Simulation summary

Compound	System	Theory	Remark	Result
single P adatom on the Nb(110) surface	-	RPBE	the same calculation in r2SCAN+rVV10 missed its lab check on barriers	Ed (hopping, easiest direction) 0.583 eV
polar Pca2_1 HfO2(001) slab between the (110) faces of two molybdenum electrodes shorted together	8 cation planes thick, bcc Mo strained to fit the film, abrupt single-domain model, polarization counted from cubic fluorite, with 1/2 O removed for each outermost cation at its top interface, polarized away from the top interface	LDA on r²SCAN+rVV10 geometries	not checked against measurements	through-thickness electric field in the film (positive along P, negative against it) 4.3 MV/cm